First-principles data

According to HSE, PbRu(CN)₄ [P2₁] has a calculated VBM–CBM gap of 2.8 eV.
At the HSE level, potassium lead tin oxide (K₂PbSnO₃) [R3m] shows a calculated VBM–CBM gap of 2.1 eV.